When Al2Si2O7 in C2/c (at 600 K) is calculated with r2SCAN, the frequency at 50% cumulative lattice thermal conductivity for 100 nm grains is 117 cm⁻¹ and the frequency at 90% cumulative lattice thermal conductivity for 100 nm grains is 437 cm⁻¹.

We ran r2SCAN on Mg4V2O9 in P-3c1 (at 600 K) and found that its frequency at 50% cumulative lattice thermal conductivity for 100 nm grains is 98 cm⁻¹ and its frequency at 90% cumulative lattice thermal conductivity for 100 nm grains is 285 cm⁻¹.

We ran r2SCAN on YSc(BO3)2 in R-3 (at 600 K) and found that its frequency at 50% cumulative lattice thermal conductivity for 100 nm grains is 104 cm⁻¹ and its frequency at 90% cumulative lattice thermal conductivity for 100 nm grains is 289 cm⁻¹.

When podlesnoite (BaCa2(CO3)2F2) (at 600 K) is calculated with r2SCAN, the frequency at 50% cumulative lattice thermal conductivity for 100 nm grains is 63 cm⁻¹ and the frequency at 90% cumulative lattice thermal conductivity for 100 nm grains is 380 cm⁻¹.